First-principles data

[SevenNet-0 (machine-learned potential)] Ti3Ir2NiAl3 (P-62m, #189), neutral Al-on-Ti antisite defect (AlTi), vs. pure elements, 27 atoms/cell: formation energy E_f = 0.1 eV
[r2SCAN+D3(BJ)-ATM] ZrAu3 (Pmmn, #59), neutral Au monovacancy (VAu) (site 1 of 2), 32-atom cell, Zr-rich growth conditions (remark: doubtful: it includes the strain energy of another functional's geometry): formation energy E_f = 0.6 eV
[TM] SnPt3S4Se4 (Cm, #8), neutral Se monovacancy (VSe) (site 4 of 4), vs. pure elements, 36 atoms/cell (remark: doubtful: it includes the strain energy of another functional's geometry): formation energy E_f = 2.6 eV
[r²SCAN] ordered Mg0.5Hg0.5I (P6_3/mmc, #194), neutral Hg monovacancy (VHg), vs. pure elements, 32 atoms/cell: formation energy E_f = -0.3 eV
[SevenNet-0 (machine-learned potential)] Ba2AgZn3Sn4 (P-4m2, #115), neutral Sn monovacancy (VSn) (site 2 of 3), vs. pure elements, 30 atoms/cell: formation energy E_f = 0.7 eV
[HSE] Sn2Si5C (Pm, #6), neutral Si-on-C antisite defect (SiC), vs. pure elements, 32 atoms/cell (remark: doubtful: it includes the strain energy of another functional's geometry): formation energy E_f = -3.2 eV
[r²SCAN] Y2NiAl4Si2 (I4/mmm, #139), neutral Y monovacancy (VY), vs. pure elements, 36 atoms/cell: formation energy E_f = 3.0 eV
[optB86b-vdW] Li7AuN2 (Cmmm), neutral Au vacancy, 40-atom cell, from the pure elements (remark: doubtful: it includes the strain energy of another functional's geometry): formation energy E_f = 1.0 eV
[r2SCAN+SOC] HfTiMo2N2 (Pm), neutral Hf interstitial, 24-atom cell, from the pure elements (remark: doubtful: it includes the strain energy of another functional's geometry): formation energy E_f = 7.2 eV
[MACE-MPA-0 (machine-learned potential)] NbOCl2Br (C2, #5), neutral O monovacancy (VO), vs. pure elements, 30 atoms/cell (remark: doubtful: it includes the strain energy of another functional's geometry): formation energy E_f = 4.1 eV
[r²SCAN] CuCdAlS3 (Cm), neutral Cd vacancy, 36-atom cell, from the pure elements (remark: doubtful: it includes the strain energy of another functional's geometry): formation energy E_f = 2.0 eV
[GGA-PBEsol] TiAlNb2C4 (P-1, #2), neutral C monovacancy (VC) (next to 1 Al, 3 Nb and 2 Ti), vs. pure elements, 32 atoms/cell: formation energy E_f = 0.3 eV
[r²SCAN] Ba3SrPt3 (R-3, #148), neutral Sr self-interstitial (Sr_i), vs. pure elements, 28 atoms/cell: formation energy E_f = -0.8 eV
[rev-vdW-DF2] HgBr2 (P-3m1), neutral Cu interstitial, 27-atom cell, Br-rich: formation energy E_f = 0.8 eV
[GGA-PBEsol] Cd4Hg3Te7 (Imm2, #44), neutral Cd self-interstitial (Cd_i), vs. pure elements, 28 atoms/cell: formation energy E_f = 0.7 eV
[MACE-MPA-0 (machine-learned potential)] Mg2CdZn5O8 (P3m1), neutral Zn-on-Mg antisite (site 1 of 2), 48-atom cell, from the pure elements: formation energy E_f = 2.3 eV